First-principles data

[HSE06 on r²SCAN geometries] a-InGaZnO4 (cooling rate 270 K/ps), O atom (bonded to 1 In and 2 Ga; 3.95 Å from the defect) at an O vacancy (charge +2; the missing O was bonded to 2 In and 2 Zn; nearest metals Zn at 1.6 Å, Zn at 1.9 Å, In at 2.5 Å, In at 2.6 Å and Ga at 3.0 Å) (remark: such values missed their lab check; a learned potential made the glass; includes a lasting rearrangement of the glass): ¹⁷O quadrupolar coupling constant C_Q = 4.14 MHz
[LC-ωPBE-D3(BJ)/SMD//B3LYP-D4] aqueous wet-etch step in which water, with help from HF, breaks the Si-F bond of the fluorinated SiO2 model cluster Si(OSiH3)3-F, 3 further explicit waters, etchant at 1 mol/L, an alternative to the lowest path found, associative path (remark: this method missed its lab check): activation free energy at 25 °C (largest rise from the reactants or any earlier minimum) = 84.0 kJ mol⁻¹
[r²SCAN+rVV10] InCl3(ads) on clean Rh(111), coverage 1.01 per nm², reacted: split into InCl (on Rh) and 2 × Cl (on Rh), 2 In-Cl bonds opened (remark: this method missed its lab check; counts from the monomer, though the vapour can be largely dimers; other products may be lower): energy change on reactive adsorption of the gas-phase molecule (negative if exothermic) = -4.11 eV
[r²SCAN with semicore states] amorphous 3:1:2 indium-gallium-zinc oxide, O atom (bonded to 3 In at 2.06 to 2.14 Å), defect-free, quenched sample 1 (remark: such values missed their lab check; a learned potential made the glass): ¹⁷O quadrupolar coupling constant C_Q = 4.88 MHz
[optB88-vdW//rev-vdW-DF2] reaction Ta(CH3O)5(g) + 2 SiCl4(g) → TaSi2(s) + 5 CO(g) + 7/2 H2(g) + 8 HCl(g) (remark: this method missed its lab check, putting depositions too far uphill): electronic contribution to the reaction energy = 16.81 eV, Gibbs reaction energy at 200 °C, all gases at 1 bar each = 6.22 eV, Gibbs reaction energy at 300 °C, all gases at 1 bar each = 4.40 eV, Gibbs reaction energy at 400 °C, all gases at 1 bar each = 2.57 eV
[DFT (r2SCAN)] amorphous 4:1:1 indium-gallium-zinc oxide, In atom (bonded to 6 O; 2.66 Å from the defect) at interstitial H (charge +1; as a hydroxyl; nearest metals In at 2.7 Å, In at 2.7 Å, In at 2.8 Å, In at 3.0 Å and In at 3.1 Å) (remark: such values missed their lab check, which had only other elements; a learned potential made the glass; the structure isn't a minimum in HSE06; includes a lasting rearrangement of the glass): ¹¹⁵In C_Q = 146 MHz, η (EFG) = 0.69
[r²SCAN on r²SCAN+rVV10 geometries] unsupported 2-cation-layer (100) slab cleaved from ferroelectric o-HfO2 (Pca21), polar axis c, with 2 H2O taken up on each face per 25 Å² cell (remark: not checked against measurements): energy measured from the monoclinic (P21/c) bulk and a reservoir of free H2O at 0 K = -19.5 meV per cation, total energy of the corresponding bulk phase relative to the bulk m-phase (P21/c) = 61.7 meV per cation
[DFT (r2SCAN)] polar orthorhombic (Pca21) HfO2 with Be on 3.12% of the cation sites and compensating vacancies on 1.56% of the O sites, stress-free, one quasi-random Hf31BeO63 cell, single domain, axis 1 the long one and 3 along the polarization as counted from fluorite (remark: not checked against measurements): e33 = -1.56 C/m2, e31 = -1.82 C/m2, e32 = -1.50 C/m2, e15 = -0.24 C/m2, e24 = 0.54 C/m2